Simulation summary

conversion of [Pb(H2O)6]²⁺ to dissolved [Pb(C6H4O2)(H2O)2] in water with uptake of one C6H4O2²⁻ and loss of 4 H2O, ligand, in any protonation state: catecholate / PBE0-D3(BJ)/SMD//B3LYP-D4 with 12 explicit outer waters (remark: the same calculation in ωB97M-V/SMD missed its lab check; the method's mean absolute error on like measurements is 2.2 log units) / binding constant expressed as log10 K at 25 °C: 16.4
(100)-(2×1) Si0.5Ge0.5 with one H on each dimer atom, etch step (*Ge)(*GeH)(*Si)SiH + HCl(g) → (*Ge)(*GeH)(*Si)SiCl + H2(g) (HCl replacing H), Si site with initial d(Si–H) = 1.49 Å, d(Si–Si) = 2.36 Å, d(Si–Ge) = 2.40, 2.45 Å, 1.22 nm² supercell / transition-state theory on RPBE//r²SCAN+rVV10 (remark: r2SCAN+rVV10 missed its lab check on barriers; one random arrangement of the alloy) / log10 of the rate in s⁻¹ at which a free site reacts over the barrier with the gas at 1 Torr, 25 °C: -22.3 / log10 of the rate in s⁻¹ at which a free site reacts over the barrier with the gas at 1 Torr, 250 °C: -11.3 / log10 of the rate in s⁻¹ at which a free site reacts over the barrier with the gas at 1 Torr, 600 °C: -5.3
gas-phase dissociative ionization e⁻ + CoCp(CO)(N2) → Co(CO)(N2)⁺ + Cp + 2 e⁻ / PBE0-D3(BJ)//ωB97X-D3(BJ) (remark: not checked against measurements; a ground state's spin is unsure) / thermochemical threshold at 0 K: 9.67 eV
bare (110)-oriented tungsten surface, ordered monolayer of the thiol C4H10S (R-SH → RS* + ½ H2, R = butyl), packing density 4.04 molecules/nm², 2 per supercell / BEEF-vdW on rev-vdW-DF2 geometries (remark: not checked against measurements) / average reaction energy per adsorbate (uncoated surface and gas as reference, negative = favourable): -2.32 eV / substrate workfunction (WF) before SAM deposition: 5.07 eV
fcc Cu, substitutional Sc impurity / r²SCAN (remark: the same calculation in PBEsol missed its lab check) / isotropic elastic dipole (positive for lattice expansion): 9.5 eV
amorphous indium gallium oxide with an atomic In:Ga ratio of 3:1, O atom (bonded to 3 In and 1 Ga; 3.79 Å from the defect) at an O vacancy holding one H (charge +1; as H on metal; the missing O was bonded to 3 In; nearest metals In at 2.0 Å, In at 2.1 Å, In at 2.2 Å, In at 3.7 Å and In at 3.7 Å) / r²SCAN (remark: not checked against measurements; a learned potential made the glass; without the cell's charged background, about 0.2 eV higher per unit of positive charge; with the core hole its sign may differ) / initial-state O 1s core-level binding energy shift relative to the O average in the defect-free film: 0.18 eV / initial-state ΔBE(O 1s) vs. the same atom without the defect: 0.04 eV
antiparallel SnS2 homobilayer with the stacking sequence AbC AcB, stacking listed bottom to top, anions in uppercase, symmetric dual-gate doping, electronic temperature 300 K, fixed atomic positions / rev-vdW-DF2 (remark: not checked against measurements; rough if the carriers fill a light pocket) / Fermi level position with respect to the VBM for 3×10¹³ holes/cm²: 20 meV / Fermi level position with respect to the VBM for 1×10¹³ holes/cm²: 50 meV / Fermi level position with respect to the VBM for 0.3×10¹³ holes/cm²: 82 meV / Fermi level relative to the conduction band minimum at an electron density of 0.3×10¹³ cm⁻²: -39 meV / Fermi level relative to the conduction band minimum at an electron density of 1×10¹³ cm⁻²: 0 meV / Fermi level relative to the conduction band minimum at an electron density of 3×10¹³ cm⁻²: 53 meV
an isolated pair of neutral Br and Hg atoms, lowest electronic state found, head-on collision, by centre-of-mass energy / scalar-relativistic MP2 (remark: not checked against measurements) / internuclear separation at closest approach for E = 1000 eV: 0.705 Å / internuclear separation at closest approach for E = 3000 eV: 0.515 Å